Q: What does r²SCAN give for KNa3TiO4 (P-1)?
A: The average Bader charge of K is 0.84 e, the average Bader charge of Na is 0.86 e, the average Bader charge of Ti is 2.15 e and the average Bader charge of O is -1.39 e.

Task: estimate the r²SCAN result for MgZr3Mn2 (P4/mmm).
Answer: average Bader charge of Mg 1.15 e, average Bader charge of Zr 0.19 e and average Bader charge of Mn -0.85 e

Q: What does r²SCAN give for Ca3AgAl3Ge2 (P-62m)?
A: The average Bader charge of Ca is 1.34 e, the average Bader charge of Ag is -1.85 e, the average Bader charge of Al is 0.67 e and the average Bader charge of Ge is -2.08 e.

Q: What does r²SCAN give for Ba2Nb5O9 (P4/mmm)?
A: The average Bader charge of Ba is 1.59 e, the average Bader charge of Nb is 1.75 e and the average Bader charge of O is -1.32 e.

Q: What does r2SCAN+rVV10 give for C6H13O3PSe (Cc)?
A: The average Bader charge of C is 0.09 e, the average Bader charge of H is 0.05 e, the average Bader charge of P is 3.11 e, the average Bader charge of O is -1.41 e and the average Bader charge of Se is -0.08 e.

Task: estimate the r2SCAN+rVV10 result for C3H5N3O4S (P-1).
Answer: average Bader charge of C 1.17 e, average Bader charge of H 0.30 e, average Bader charge of O -1.18 e, average Bader charge of N -1.10 e and average Bader charge of S 3.05 e

Task: estimate the r²SCAN result for SrMg2Au2Ge2 (R-3m).
Answer: average Bader charge of Sr 1.41 e, average Bader charge of Mg 1.58 e, average Bader charge of Au -1.80 e and average Bader charge of Ge -0.49 e

Q: What does r²SCAN give for CuIn2S4 (Imma)?
A: The average Bader charge of Cu is 0.78 e, the average Bader charge of In is 1.39 e and the average Bader charge of S is -0.89 e.

Q: What does r²SCAN give for Co2VGe (Fm-3m)?
A: The average Bader charge of Co is -0.38 e, the average Bader charge of V is 1.04 e and the average Bader charge of Ge is -0.28 e.

Q: What does r²SCAN give for Zr6RhZn5 (Immm)?
A: The average Bader charge of Zr is 1.21 e, the average Bader charge of Rh is -1.97 e and the average Bader charge of Zn is -1.06 e.

Q: What does r²SCAN give for Ti9S2 (I41/amd)?
A: The average Bader charge of Ti is 0.42 e and the average Bader charge of S is -1.91 e.

Task: estimate the r2SCAN+rVV10 result for CaHI2 (C2/m).
Answer: average Bader charge of Ca 1.53 e, average Bader charge of H -0.02 e and average Bader charge of I -0.75 e